With HSE06 on r2SCAN geometries, we obtain for an O atom (bonded to 1 In, 2 Ga and 1 Zn; 3.89 Å from the defect) at interstitial H (charge +1; as a hydroxyl; nearest metals Ga at 2.4 Å, Zn at 2.5 Å, In at 2.9 Å, Zn at 2.9 Å and Zn at 3.0 Å) in amorphous InGaZnO4 of low density (5.24 g/cm³) (remark: such values missed their lab check; a learned potential made the glass; includes a lasting rearrangement of the glass; the sign means little, as η is near 1) a ¹⁷O C_Q of -2.74 MHz.